{"compound": "amorphous InGaZnO4 of low density (5.24 g/cm³)", "system": "O atom (bonded to 2 In and 2 Zn; 3.39 Å from the defect) at interstitial H (charge +1; as a hydroxyl; nearest metals Ga at 2.5 Å, Ga at 2.6 Å, Zn at 2.6 Å, In at 2.7 Å and Ga at 2.9 Å)", "method": "HSE06 on r2SCAN geometries", "remark": "such values missed their lab check; a learned potential made the glass", "quadrupole coupling C_Q of ¹⁷O [MHz]": -1.54}